We ran MACE-MPA-0 (machine-learned potential) on CsPrCdSe3 (Cmcm) (-1% biaxial strain in the (001) plane) and found that its strain energy is 1.004 meV atom⁻¹ and its average in-plane normal stress (+ tensile, − compressive) is -0.471 GPa.